DFT results

Formula; System; Method; Remark; Energy or enthalpy relative to AbbA BccB stacking [meV per unit cell]; d_int (distance between the layers' facing atomic planes) [Å]; Electrostatic potential difference (vacuum above minus vacuum below) [mV]
parallel bilayer of GaSe with its upper layer shifted 1/6 of the cell's long diagonal from AbbA AbbA stacking; under a vertical pressure of 8 GPa, sites lettered from the bottom, anions in capitals, AbbA BccB is at 1/3; r²SCAN+rVV10; not checked against measurements; 237.51; 2.914; -14.4